SevenNet-0+D3(BJ) (machine-learned potential) predicts that Cd3ZnS3Te (P3m1) (-2% uniaxial strain along [11-20]) has an energy relative to the unstrained cell of 0.446 meV/atom and a uniaxial stress, positive in tension of -0.511 GPa.

DFT-HSE06 gives orthorhombic Hf₆Co₄Cu₅Au (Amm2, #38) (at 12 gigapascals) a computed band gap of 0.00 eV.

SevenNet-l3i5 (machine-learned potential) gives tetragonal PtTi₄Al₅ (P4/m, #83) (+2.4% [001] uniaxial strain) (remark: doubtful: it relaxed to a cell whose proportions differ from the given one's by over 8%) an energy relative to the unstrained cell of 2.441 meV/atom and a uniaxial stress, positive in tension of 1.884 GPa.

DFT-PBEsol predicts that cubic InCuSb (F4̄3m, #216) has a bulk modulus of 76 GPa.

DFT (LDA) gives rhombohedral AgTlO₂ (R3̄m, #166) a volume of 15.9 Å³ per atom.

DD-RSH-CAM predicts that triclinic C₁₁H₂₄Cl₆In₂Te₂ (P1̄, #2) has a computed band gap of 6.22 eV.

SevenNet-l3i5 (machine-learned potential) predicts that orthorhombic Re₅Si (Cmmm, #65) (remark: doubtful: the cell is unstable against strain in DFT) has a bulk modulus of 317 GPa.

DFT-HSE06 predicts that trigonal FeMnCo₂Pt₈ (P3̄1m, #162) (remark: doubtful: it includes the strain energy of another functional's geometry) has an energy of formation of -0.39 eV per atom.

DFT (LDA) gives orthorhombic Ga₄PAsSb₂ (Amm2, #38) (at 1 gigapascals) a volume of 23.9 Å³ per atom.

PET-OMat-S (machine-learned potential) predicts that FeIr6Cu (P4/mmm) has an elastic constant C44 of 159.2 GPa, a Poisson's ratio (Hill average) of 0.303, a longitudinal speed of sound in a polycrystal of 4.936 km/s, a transverse speed of sound in a polycrystal of 2.624 km/s and an elastic Debye temperature of 363.4 K.

PET-OMat-S (machine-learned potential) predicts that monoclinic Ca₂Hg₃Cu₂ (C2/m, #12) has a volume of 22.1 Å³ per atom.

DFT-r2SCAN gives Cd2HgZnS4 (Pm) (+3% biaxial strain in the (001) plane) a mean electron mass of 0.13 electron masses.